First-principles data

According to GGA-PBEsol, Mn₃Ge (P6₃/mmc, no. 194) (at 12 GPa) has a change in volume of -4.960 %.
At the r²SCAN+D3(BJ) level, PtTiNb₂S₈ (P3m1, no. 156) (at 4.5 GPa) shows a change in volume of -7.988 %.
According to r2SCAN meta-GGA, La₂NiSnO₆ (P4/mmm, no. 123) (at 3 GPa) has a change in volume of -1.628 %.
According to r2SCAN meta-GGA, RaCr₂Bi₂ (I4/mmm, no. 139) (at 1.5 GPa) has a change in volume of -3.415 %.
At the HSE06 hybrid DFT level, In₄Ga₃P₃As₄ (R3m, no. 160) (at 1.5 GPa) shows a change in volume of -2.395 %.
At the HSE06 hybrid DFT level, Al₅NPAs₃ (R3m, no. 160) (at 3 GPa) shows a change in volume of -3.103 %.
At the HSE06 hybrid DFT level, Y₃AlTe₆ (R-3, no. 148) (at 2 GPa) shows a change in volume of -5.159 %.
According to HSE06 hybrid DFT, Ba₂Sc₂O₅ (P4/mmm, no. 123) (at 9 GPa) has a change in volume of -6.647 %.
According to r2SCAN meta-GGA, TaMoNiAl₉ (R3, no. 146) (at 5 GPa) has a change in volume of -3.428 %.
According to r²SCAN+D3(BJ), SnS2 (R-3m) (at 4 GPa) has a change in volume of -9.123 %.
At the r²SCAN+D3(BJ) level, C₂H₂N₂S (Pnma, no. 62) (at 4 GPa) shows a change in volume of -20.22 %.
At the HSE06+D3 level, C₆H₁₂N₃OP (R3m, no. 160) (at 2 GPa) shows a change in volume of -8.945 %.